First-principles data

Q: What does optB88-vdW//rev-vdW-DF2 give for SiBr* → Br* + Si* on the Si-terminated (110) surface of Mo₃Si (remark: not checked against measurements)?
A: The reaction energy (each species adsorbed separately) is -0.20 eV.

Task: estimate the RPBE//r2SCAN+rVV10 result for the reaction Cl* + H* → HCl(g) (recombinative desorption) with one atom from each of two neighbouring top atoms that aren't dimerised (SiH-Cl and SiH-H) on otherwise H-covered Si(001)-2×1 with its in-plane lattice constant strained by −3.0% (cell cross-section 2.22 nm² parallel to the surface) (remark: not checked against measurements).
Answer: reaction energy (to the separated products) 0.30 eV, reaction energy (to the adsorbed products, before desorption) 0.37 eV and desorption energy of the gaseous product -0.07 eV

Q: What does r2SCAN+rVV10 give for the reaction MoOF4 → MoOF3* + F* on non-crystalline HfO₂ with 6.7 surface OH groups per square nanometer (cell footprint 1.19 nm²) (remark: not checked against measurements; one patch of a glass that a learned potential made; other bonds change too)?
A: The reaction energy (from the separated reactants to the adsorbed products) is -2.39 eV.

Q: What does r2SCAN+rVV10//rev-vdW-DF2 give for AlH₂(acac)* → AlH₂* + acac* on NiAl(110) (Al/Ni termination) (acac: acetylacetonate) (remark: this method puts whole depositions too far uphill)?
A: The reaction energy (each species adsorbed separately) is 1.26 eV.

Task: estimate the r2SCAN+rVV10 result for the reaction Si-H + CH3OH → Si-OCH3 + H2 of one molecule with one Si-H bond in hydrogenated amorphous silicon carbonitride (SiCN:H) with 39% H (modelled as Si36N22C28H54) (at one 1.5 Å bond picked for a low transition state, with the attacked Si bonded to 2 H, 1 N and 1 C, and the leaving H to 1 Si) (remark: this method missed its lab check on reaction energies; the glass is a bond-switching model).
Answer: reaction energy (from the free gas and the empty glass, with the by-product removed to the gas, negative if favourable) -1.13 eV

Task: estimate the HSE06-D3(BJ)//r2SCAN+rVV10 with a CCSD(T) cluster correction result for the etch step (*O)2SiF2 + HF(g) + NH3(g) → (*O)SiF3 + *OH + NH3(g) (HF breaking the Si-O back bond, with NH3 as the proton's relay) on amorphous SiO2 with 4.1 F per nm² (at the Si that starts bonded to F at 1.56, F at 1.58, O at 1.60 and O at 1.61 Å, whose 1.61 Å bond breaks, 1.45 nm² cell) (remark: not checked against measurements; one patch of a glass that a learned potential made; one site of one small amorphous model; the surface is metastable, as it has a lower form).
Answer: reaction energy (from the separated reactants to the separated products) -0.30 eV, reaction energy (from the separated reactants to the adsorbed products, before desorption) -0.98 eV and desorption energy of the gaseous product 0.67 eV

Q: What does optB88-vdW//r2SCAN+rVV10 give for the reaction PhSH → SPh* + H* (by S-H scission, on the surface's metal atoms; PhSH = benzenethiol) on clean (100) surface of TiN (cell footprint 1.16 nm²) (remark: not checked against measurements)?
A: The reaction energy (from the separated reactants to the adsorbed products, with the surface annealed) is -1.89 eV.

Q: What does r2SCAN+rVV10//rev-vdW-DF2 give for the splitting of adsorbed CH₂NH into adsorbed CHNH and one hydrogen adatom on the silicon-terminated (210) face of HfSi (axis lengths b < c < a) (remark: not checked against measurements)?
A: The reaction energy (each species adsorbed separately) is 0.24 eV.

Q: What does rev-vdW-DF2 give for MoCl₂(ads) → MoCl(ads) + Cl(ads) on Mo(110) at an I precoverage of 6.2 nm⁻² (1.12 nm² of surface per periodic cell) (remark: this method puts whole depositions too far uphill)?
A: The reaction energy (each species adsorbed separately) is -0.47 eV.

Task: estimate the PBE0-D3(BJ) on r2SCAN+rVV10 geometries result for the reaction Si-C + H2 → Si-H + H-C of one molecule with one Si-C bond in a-SiOC (9 at.% C, H-free, Si₄₂C₁₀O₆₄ supercell) (local environment of one typical 1.92 Å bond: 2 O and 2 C around the attacked Si, 4 Si around the leaving C, whose remaining bonds make 100°, 110° and 113° with that bond) (remark: the same calculation in r2SCAN+rVV10 missed its lab check on reaction energies; the glass is a bond-switching model).
Answer: reaction energy (from the free gas and the empty glass, negative if favourable) 1.10 eV

Q: What does optB88-vdW//r2SCAN+rVV10 give for the reaction MoOCl4 → MoOCl3* + Cl* on bare Co(0001) surface (cell footprint 0.84 nm²) (remark: not checked against measurements)?
A: The reaction energy (from the separated reactants to the adsorbed products, with the surface annealed) is -3.90 eV.

Task: estimate the optB88-vdW//rev-vdW-DF2 result for the dissociation of adsorbed SiCl₃CH₃ into adsorbed SiCl₂CH₃ and Cl on Cu(111) (remark: not checked against measurements).
Answer: reaction energy (each species adsorbed separately) -0.41 eV

Task: estimate the optB88-vdW//r2SCAN+rVV10 result for the reaction Ru(tmm)(CO)3 → Ru(tmm)(CO)2* + CO (Ru(tmm)(CO)3 = tricarbonyl(trimethylenemethane)ruthenium) at a full inhibitor layer of CF3COOH (bound by CF3COOH + NH2* → C2O2F3* + NH3; 3.4 per nm²), less one molecule per cell, on amorphous Si3N4 with 4.3 NH2 and 4.3 NH per nm² (1.16 nm² cell) (remark: not checked against measurements; its edge-sharing tetrahedra may be unusually reactive; one patch of a glass that a learned potential made; the slab has a lower form).
Answer: reaction energy (from the separated reactants to the adsorbed products) 0.38 eV and reaction energy (from the separated reactants to the separated products) 0.59 eV

Task: estimate the rev-vdW-DF2 result for the dissociation of adsorbed Mo(CO)₅ into adsorbed Mo(CO)₄ and CO on Si-terminated hexagonal MoSi₂(10-11) (remark: this method puts whole depositions too far uphill; the surface itself rearranges).
Answer: reaction energy (each species adsorbed separately) -0.66 eV

Q: What does optB88-vdW//rev-vdW-DF2 give for the conversion of adsorbed NH₃ and adsorbed chlorine into adsorbed NH₂ and adsorbed HCl on Al/Co-terminated CoAl(110) (remark: not checked against measurements)?
A: The reaction energy (each species adsorbed separately) is 1.52 eV.

Q: What does optB88-vdW//rev-vdW-DF2 give for the elementary step Rh(CH₂CHCHCH₂)* + * → Rh* + CH₂CHCHCH₂* on Rh(211) (remark: this method puts whole depositions too far uphill)?
A: The reaction energy (each species adsorbed separately) is -0.07 eV.